DFT results

crystal & space group & system & theory & remark & result \\
\hline
diamond cubic elemental silicon & Fd-3m & substitutional Zn atom paired with a H interstitial (Zn_Si–H_i), charge 0, C1 but nearly Cs symmetry, local vibrational mode: the 2nd highest of 2, a bend or wag of H across its bonds to Si and Zn & r2SCAN meta-GGA & less sure, as it changed much in a smaller cell & share of the mode's kinetic energy (on the defect's H) 0.52; share of the mode's kinetic energy (on a Si 1.49 Å from the defect's H) 0.22; share of the mode's kinetic energy (on a nearby Si) 0.08; share of the mode's kinetic energy (on a Zn 1.72 Å from the defect's H) 0.02; angle of the motion from a ⟨110⟩ direction (for the defect's H) 20 degrees \\
reaction Ni(iPr-dad)2(g) + 2 SiH3N(CH3)2(g) → NiSi2(s) + iPr-dad(g) + CH3CHCH2(g) + 5/3 CH2CCH2(g) + 4 HCN(g) + 26/3 H2(g) & - & iPr-dad: 1,4-diisopropyl-1,4-diazabutadiene & optB88-vdW//rev-vdW-DF2 & this method missed its lab check, putting depositions too far uphill & electronic reaction energy 11.44 eV; reaction free energy with each gas at 1 bar (200 °C) 0.41 eV; reaction free energy with each gas at 1 bar (300 °C) -1.49 eV; reaction free energy with each gas at 1 bar (400 °C) -3.40 eV \\
ZrCp(NMe2)3 adsorbed on amorphous Al2O3 with 7.2 OH per nm² & - & coverage 0.45 per nm², reacted: ZrC11H24N3 (with H from the surface, on O) & rev-vdW-DF2//r2SCAN+rVV10 & not checked against measurements; one small patch, and a learned potential made the glass; the surface is metastable, as it has a lower form; other products may be lower & reactive adsorption energy from the gas (negative if exothermic) -2.15 eV \\
oxygen vacancy near the GeO2/Ge(001) interface & - & 0.6 Å into the amorphous GeO2 from interface 1, total charge 0, reaction: Ge-Ge + HF → Ge-F + H-Ge & RPBE & one path at one site in one model; the bonds that change differ from those named; may include a change elsewhere in the stack; the products have a lower arrangement; not checked against measurements & energy of the final state relative to the neutral site alone and HF in the gas -0.34 eV \\